Computed values

Crystal; Symmetry; Case; Functional; Remark; Result
Ag4Ga3; Fmm2; -; r2SCAN; -; density of states within about 0.4 eV of the Fermi level 0.321 states/eV per atom
Ba3TaSn2O9; No. 10; neutral missing oxygen atom (site 4 of 4), 30-atom supercell; HSE06; -; density of states within about 0.4 eV of the Fermi level 0.000 states/eV per atom
MgVI4; No. 10; sheet, 2L; HISS; -; largest spin moment on one atom 2.836 μB
LaNi3GaB; No. 162; neutral nickel-on-gallium antisite defect, 36-site supercell, all Δμ = 0 relative to the elemental phases; OFR2; doubtful: it includes the strain energy of another functional's geometry; defect formation energy 0.25 eV
TiFe3C; No. 221; hafnium on the titanium site, 1-in-8 replacement; r2SCAN+rVV10; -; substitution energy -0.06 eV
Co3NiCu2; No. 187; -; PET-OMat-S (machine-learned potential); -; lowest optical phonon at the zone centre (negative if imaginary) 61.20 cm⁻¹
HfRhCuZn; No. 216; (110)-oriented surface, 4.4 Å thin film; r2SCAN; -; surface energy 1.66 J/m2
Sc2Se; No. 194; (10-11)-oriented surface, 8.9 Å thin film; r2SCAN; -; surface energy 0.96 J/m2